We ran r2SCAN+rVV10 on one Mn atom on a perfect, vacancy-free 1T-ZrS$_{2}$ ML sheet (freestanding) (where it lands, in a periodic sheet of 48 atoms) and found that its highest occupied molecular orbital (HOMO) energy with respect to the vacuum on the atom's side of the sheet is -5.22 eV and its LUMO energy referenced to vacuum at the atom-bearing face is -4.98 eV.
When the O vacancy in cassiterite (stannic oxide) (neutral, 1e20 defects/cm³, averaged over directions) is calculated with PBEsol (partly with r2SCAN force constants) + T-matrix and Boltzmann transport (remark: the same calculation in r2SCAN missed its lab check; a lower structure may have been missed; this charge state may not be the stable one), the κ$_{lat}$ at 300 K with boundary scattering (L = 20 nm) is 8.85 W m⁻¹ K⁻¹, the κ$_{lat}$ at 300 K with boundary scattering (L = 100 nm) is 13.7 W m⁻¹ K⁻¹ and the κ$_{lat}$ at 300 K with boundary scattering (L = 1000 nm) is 17.9 W m⁻¹ K⁻¹.